Calculated properties

formula, theory, remark, result
Fe migration along the Σ5 (310)[001] symmetric tilt grain boundary in fcc Cu, RPBE, the same calculation in r2SCAN missed its lab check, "activation energy including any defect formation (along [001]) 0.75 eV; activation energy including any defect formation (along [1-30]) 1.03 eV; activation energy in the easiest direction minus the bulk's -1.01 eV; activation energy in the easiest direction minus the bulk's, plus the segregation energy -1.12 eV"
grain boundary diffusion of Cu along the Σ3(112)[11̄0] symmetric tilt boundary of fcc Al, GGA-PBEsol, the same calculation in r2SCAN missed its lab check, activation energy including any defect formation (along [1-10]) 0.67 eV; activation energy including any defect formation (along [11-1]) 1.30 eV
C bulk diffusion in Mo (bcc), GGA-PBEsol, the same calculation in r2SCAN missed its lab check, activation energy including any defect formation 1.33 eV